Simulation summary

formula & symmetry & theory & remark & formation energy [eV per atom] \\
\hline
Au2 Cu1 In1 & P4/mmm, tetragonal & r2SCAN+SOC & doubtful: it includes the strain energy of another functional's geometry & -0.1 \\
Ba2 Fe13 O22 & Cmce, orthorhombic & GGA-PBEsol & doubtful & -1.5 \\
Al1 Fe1 Pb1 & I4mm, tetragonal & RPA@PBEsol & doubtful: it includes the strain energy of another functional's geometry & 0.3 \\
Li1 Nb1 Se3 & R-3, rhombohedral & HSE & - & -0.9 \\
Al2 C1 Co2 Y2 & C2/m, monoclinic & PET-OMat-S (machine-learned potential) & - & -0.5 \\
KVBr6 & F-43m & GGA-PBEsol & - & -1.1 \\
Hg4 Se5 Te1 Zn2 & P3m1, trigonal & PET-MAD-S 1.6 (machine-learned potential) & - & -0.4 \\
Co5 Ni1 Se8 & F-43m, cubic & r²SCAN & - & -0.3 \\